Ga5P3As2 (R3m), on the lattice of Al5P3As2 by PET-OMat-S (machine-learned potential) -> lowest optical-branch frequency at the BZ center (negative for an imaginary mode) 46.44 cm-1
Cu2Li3O6Sb (C2/m) by PET-OMat-S (machine-learned potential) -> lowest optical-branch frequency at the BZ center (negative for an imaginary mode) 71.43 cm-1
ordered Hf0.25Zr0.75Se2 (P-3m1), biaxial ε∥ = -0.8%, (0001) plane by PBE+D3(BJ) -> lowest optical-branch frequency at the BZ center (negative for an imaginary mode) 58.56 cm-1
ordered Mo0.5W0.5O3 (P4/mmm), biaxial ε∥ = +0.5%, (001) plane by PET-OMat-S (machine-learned potential) -> lowest optical-branch frequency at the BZ center (negative for an imaginary mode) -258.0 cm-1